Q: What does r2SCAN give for trigonal NaCuMnSe2 (space group P3m1)?
A: The largest atom-resolved magnetic moment is 4.14 μB, the μ_0M_s is 0.00 T and the E(lowest non-FM order) − E(FM) is -91 meV per magnetic atom.

Q: What does r2SCAN+U give for monoclinic YFeSc2O6 (space group Pc)?
A: The largest atom-resolved magnetic moment is 3.96 μB, the μ_0M_s is 0.00 T and the E(lowest non-FM order) − E(FM) is -162 meV per magnetic atom.